Simulation summary

NbTa (space group #65)
functional: DFT-PBE
density ρ: 12.46 g cm⁻³
mean distance to the closest neighbouring atom: 2.871 Å
unit-cell parameter a: 3.315 Å
b: 4.695 Å
c: 4.687 Å
avg. NN distance at the Ta site (8 neighbors): 2.872 Å

HgSnAsBi (space group R3m)
functional: DFT (LDA)
volume per atom: 32.3 Å3/atom